DFT results

formula	case	theory	remark	result
alpha-quartz SiO$_{2}$	point defect O$_\text{i}$, q = +1, point group C1	r2SCAN meta-GGA	-	bond length r(O–O) in the defect center 1.332 Å; net μ$_{spin}$ 1 μ_B
InGaZnO$_{4}$ in the amorphous phase	O atom (bonded to 2 In and 2 Ga at 1.82 to 2.61 Å), melt-quench model no. 7, without defects	HSE06 on r2SCAN geometries	such values missed their lab check; a learned potential made the glass	NQCC C_Q for ¹⁷O 3.47 MHz